Computed values

HfTi₂Ag₃ (P4/mmm, no. 123), in the HfTi₂Zn₃ lattice by LDA -> average DOS within approximately ±0.2 eV of the Fermi level 1.514 states/eV per atom, spin polarization near the Fermi level 3.45 %, maximum atom-resolved spin moment 0.253 μ_B
Mn3HgS2Se2 (R3m) by optB86b-vdW (remark: not the ground state) -> average DOS within approximately ±0.2 eV of the Fermi level 0.285 states/eV per atom, spin polarization near the Fermi level -73.53 %, maximum atom-resolved spin moment 4.338 μ_B
HfZr4Ag (P4/mmm) by PBEsol -> average DOS within approximately ±0.2 eV of the Fermi level 1.066 states/eV per atom, Voigt–Reuss–Hill shear modulus 37.92 GPa, Young's modulus (Voigt–Reuss–Hill average) 101.5 GPa, C11 158.9 GPa, C12 52.83 GPa, C13 95.63 GPa
Ag₂CuIn (Pmmm, no. 47) by r²SCAN -> average DOS within approximately ±0.2 eV of the Fermi level 0.277 states/eV per atom, average vF 12.05 10⁵ m/s, polarization-averaged intraband plasma energy 8.586 eV, direction-averaged ρλ 8.947 10⁻¹⁶ Ω m²
CaAg2Ga3 (P6/mmm), on the lattice of CaPd2Ga3 by r²SCAN+SOC -> average DOS within approximately ±0.2 eV of the Fermi level 0.226 states/eV per atom
Ta₃V₂W (Cmmm, no. 65) by optB88-vdW -> average DOS within approximately ±0.2 eV of the Fermi level 1.342 states/eV per atom
Rh₃Pt (I4/mmm, no. 139) by WC -> average DOS within approximately ±0.2 eV of the Fermi level 1.466 states/eV per atom, average vF 4.254 10⁵ m/s
IrPtAl₂ (Pmmm, no. 47) by HSE06 -> average DOS within approximately ±0.2 eV of the Fermi level 0.210 states/eV per atom, average vF 9.745 10⁵ m/s
Pt₂Cu₅Ni (I4/mmm, no. 139) by BEEF-vdW (remark: doubtful: the average over energy may be far from the value at the Fermi level itself, and can even change the other way) -> average DOS within approximately ±0.2 eV of the Fermi level 0.729 states/eV per atom
BaSrTa2O6 (P4/mmm) by vdW-DF2 -> average DOS within approximately ±0.2 eV of the Fermi level 0.282 states/eV per atom, Voigt–Reuss–Hill shear modulus 81.13 GPa, Young's modulus (Voigt–Reuss–Hill average) 209.2 GPa, C11 320.1 GPa, C12 87.76 GPa, C13 89.36 GPa
FeNi₃B₂ (Fmm2, no. 42) by r²SCAN (remark: not the ground state) -> average DOS within approximately ±0.2 eV of the Fermi level 0.618 states/eV per atom, spin polarization near the Fermi level -45.63 %, maximum atom-resolved spin moment 2.611 μ_B
MgHfAu₂ (Fm3̄m, no. 225) by PBEsol -> average DOS within approximately ±0.2 eV of the Fermi level 0.486 states/eV per atom, average vF 6.628 10⁵ m/s